Simulation summary

DFT-r2SCAN run on V2Co2MgO8 [C2/m, monoclinic] finished: magnetic moment = 0.46 μB per atom
WC run on Ni5PtFe2 [Cmmm, orthorhombic] finished: magnetic moment = 1.17 μB per atom
DFT-PBEsol run on TiWS2Te2 [P-6m2, hexagonal] finished: magnetic moment = 0.00 μB per atom
PBEsol+U run on CrMg6LiO8 [P4/mmm, tetragonal] finished: magnetic moment = 0.19 μB per atom
DFT-PBEsol run on MnNi3O4 [P2/m], +2% biaxial strain in the (001) plane, other dimensions held finished: magnetic moment = 0.00 μB per atom
DFT-PBE run on Nb2Co3Ag [R-3m] finished: magnetic moment = 0.81 μB per atom
DFT-r2SCAN run on CdCoPO5 [C2] finished: magnetic moment = 0.17 μB per atom
DFT-PBEsol run on Cr4MgO8 [F-43m, cubic], FM spin arrangement finished: magnetic moment = 0.77 μB per atom
DFT-HSE06 run on vanadium diselenide (VSe2), sheet (remark: doubtful) finished: magnetic moment = 0.37 μB per atom
PBE+U run on CdFe6O8 [I4/m, tetragonal] finished: magnetic moment = 0.00 μB per atom
DFT (LDA) run on Ni2CoFe2Mn [P2/m, monoclinic], under uniaxial strain of +1.6% in the [010] direction finished: magnetic moment = 2.01 μB per atom
DFT-PBE run on MnFe3Co2Ni2 [Fmmm], +2% biaxial strain in the (001) plane, other dimensions held finished: magnetic moment = 2.07 μB per atom
DFT-HSE06 run on FeMnBa2O6 [P4/mmm, tetragonal] finished: magnetic moment = 0.70 μB per atom
DFT-PBE run on CuPdCo [P-3m1, trigonal] finished: magnetic moment = 0.62 μB per atom
DFT-PBEsol run on RuNi3 [R-3m, rhombohedral] finished: magnetic moment = 0.27 μB per atom
DFT (LDA) run on FeTe [P4/nmm], on the lattice of FeSe finished: magnetic moment = 1.02 μB per atom
PBE+U run on FeSr2B6O12 [P-1, triclinic] finished: magnetic moment = 0.19 μB per atom
DFT (LDA) run on Cu4PtPdCo2 [P4mm, tetragonal], at the lattice parameters of Co2NiPtCu4 finished: magnetic moment = 0.45 μB per atom
DFT-PBE run on Fe2SSe [P21/m, monoclinic] finished: magnetic moment = 0.00 μB per atom
DFT-PBE run on SnMn2CdO6 [R3, rhombohedral], at the lattice parameters of CoMn2SnO6 finished: magnetic moment = 0.80 μB per atom
DFT-PBEsol run on Ni2ErSi2 [I4/mmm, tetragonal], biaxially strained by +3% in the (100) plane, cell otherwise fixed (remark: doubtful: the run may have ended in a false, metastable or unconverged electronic or spin state) finished: magnetic moment = 0.50 μB per atom
WC run on Co2GeO4 [Fd-3m] finished: magnetic moment = 0.86 μB per atom
LDA (VWN) run on Co2RhMo [P3m1, trigonal] finished: magnetic moment = 0.60 μB per atom
PBE+U run on InCuF4 [Cmmm, orthorhombic], sheared by +5.4% between the [010] and [100] axes finished: magnetic moment = 0.02 μB per atom